With HSE06 on r2SCAN geometries, we obtain for an In atom (bonded to 5 O; to 6 O without the defect; 2.52 Å from the defect) at an O vacancy (charge +2; the missing O was bonded to 2 In and 1 Zn; nearest metals In at 2.5 Å, Zn at 2.6 Å, In at 2.7 Å, Ga at 3.3 Å and Ga at 3.6 Å) in amorphous InGaZnO4 of low density (4.75 g/cm³) (remark: such values missed their lab check, which had only other elements; a learned potential made the glass; the structure isn't a minimum in HSE06; includes a lasting rearrangement of the glass) a quadrupole coupling C_Q of ¹¹⁵In of -132 MHz.